We ran LDA on rescaled PBEsol geometries on the [010] step on the (100) surface of Pt (Fm-3m, #225) (no reconstruction, monolayer-high, from the (501) vicinal surface with 9.8 Å wide terraces) (remark: such dipoles came out smaller than the few measured ones) and found that its step dipole moment per period (positive if it lowers the work function) is 0.139 D.
When the type-B ledge (close-packed, with a triangular microfacet as its riser) on the (111)-oriented surface of Ni (Fm-3m, #225) (no reconstruction, monolayer-high, from the (775) vicinal surface with 13.4 Å wide terraces) is calculated with LDA on rescaled PBEsol geometries (remark: such dipoles came out smaller than the few measured ones), the step dipole moment per period (positive if it lowers the work function) is 0.167 D.
When the step along [01-1] (that of faces tilted towards (111)) on the (211) surface of W (Im-3m) (unreconstructed, one layer high, from the vicinal (322) surface with terraces 9.1 Å wide) is calculated with PBEsol (remark: such dipoles came out smaller than the few measured ones), the step dipole moment per period (positive if it lowers the work function) is 0.171 D.
When the [1-12] step on the (110) surface of Rh (Fm-3m, #225) (no reconstruction, monolayer-high, from the (7 5 -1) vicinal surface with 6.5 Å wide terraces) is calculated with PBEsol (remark: rough, as it depends on the slab's thickness; such dipoles came out smaller than the few measured ones), the step dipole moment per period (positive if it lowers the work function) is -0.019 D.